Calculated properties

According to HSE, V_O in a-In-Nb-O (In:Nb = 5:1) (site-averaged, Fermi level at the conduction band minimum (n-type limit), ½O2 reference) (remark: a learned potential made the glass; not checked against measurements; single trapped electrons weren't searched, and may be lower in hybrids; some of its traps are shallow in r2SCAN, and may ionise in a larger cell; at some sites another trap is over 1 eV lower) has a formation energy (charge 0) of 3.56 eV.
According to r2SCAN+rVV10//rev-vdW-DF2, Si(CH3)2(CHCH2) adsorbed on Al/Cu-terminated θ-CuAl2(101) (remark: the same calculation in rev-vdW-DF2 missed its lab check) has a formation energy (against CH4(g), SiH4(g) and H2(g)) of 2.32 eV.
According to optB88-vdW//rev-vdW-DF2, RuCl(CO)3 adsorbed on the Al/Ru-terminated RuAl(110) surface (remark: the same calculation in rev-vdW-DF2 missed its lab check) has a formation energy (against Ru(s), CH4(g), H2O(g), HCl(g) and H2(g)) of 1.70 eV.
At the optB88-vdW//rev-vdW-DF2 level, SiHI2 on CoSi2(111), Si-terminated, precovered with iPr-amd (1.3 nm⁻²) (1.49 nm² cell, iPr-amd: N,N'-diisopropylacetamidinate) (remark: the same calculation in rev-vdW-DF2 missed its lab check on clean surfaces) shows a formation energy (against HI(g), SiH4(g) and H2(g)) of -2.57 eV.
According to rev-vdW-DF2, SiH3SiH2SiH2 adsorbate on RhSi(011) in the MnP structure type (axis setting b < a < c), Si-terminated and precovered with 8.8 Cl atoms per nm² (supercell area of 1.58 nm²) (remark: this method missed its lab check on clean surfaces) has a formation energy (against SiH4(g) and H2(g)) of -1.69 eV and a change in adsorption energy from the clean surface (positive if weaker) of 0.16 eV.
At the RPBE//rev-vdW-DF2 level, Ir(C2H4)2Cp adsorbed on Ir(211) precovered with 4.4 CO per nm² (1.82 nm² cell) (remark: the same calculation in rev-vdW-DF2 missed its lab check on clean surfaces) shows a formation energy (against Ir(C2H4)2Cp(g)) of -0.35 eV and a change in adsorption energy from the clean surface (positive if weaker) of 1.99 eV.
According to r²SCAN, interstitial O near the SiO2/Al0.25Ga0.75N interfaces on both polar faces (0.5 Å into the amorphous SiO2 from interface 2, the N face, (000-1), of Al0.25Ga0.75N against SiO2, bonded to 2 Si at charge 0, bonded to 1 Ga + 1 Si at charge -2, Fermi level at the VBM of Al0.25Ga0.75N, against O2 molecules) (remark: one site in one model; not converged with the cell's size; an unsure charge correction; its depth differs with its charge; not checked against measurements) has a formation energy (charge -2) of 3.23 eV.
According to r²SCAN, a Si vacancy near the interface of SiO2 on Si0.75Ge0.25(110) strained to Si (8.7 Å into the Si0.75Ge0.25 from interface 1, at a site bonded to 4 Si, Fermi level at the VBM of Si0.75Ge0.25, against Si) (remark: one site in one model; the defect moves or rebonds away from this site; a nearby site is lower; its rebonding leaves an atom further out short of a bond; not converged with the cell's size; not checked against measurements) has a formation energy (charge -3) of 5.74 eV.